Computed values

| formula | system | functional | length of the shortest arsenic–gallium bond [Å] | max. As-Ga bond distance [Å] | bond length between surface As and adsorbate Ta [Å] |
|---|---|---|---|---|---|
| clean (110)-oriented GaAs surface | surface As atom (bonded to 3 Ga, and to Ta of the adsorbate; 0.2 Å below the adsorbate-free surface's top heavy atom) beside intact adsorbed TaCl5, adsorbate coverage of 0.74 per nm² | r²SCAN+rVV10 | 2.44 | 2.49 | 2.79 |